When BaTcO₃ (space group Pm-3m) is calculated with GGA-PBEsol, the bulk modulus is 190 GPa.
We ran r²SCAN on MgHfF₆ (space group Fm-3m) and found that its bulk modulus is 83 GPa.
When La2CoSn4 (space group Amm2) (wavelength: 633, thickness: 10) is calculated with r²SCAN, the least plasma energy over polarisations is 1.34 eV, the ratio of the second-greatest to the greatest of the three principal plasma energies is 0.53, the reflectance at 633 nm is 52 %, the plasmonic quality −ε1/ε2 at 633 nm is 0.00, the lightness L* is 76 and the redness a* is 1.
When the (100) face of CaCu₂O₂ (space group I4₁/amd) is calculated with r²SCAN, the ionization energy is 3.97 eV.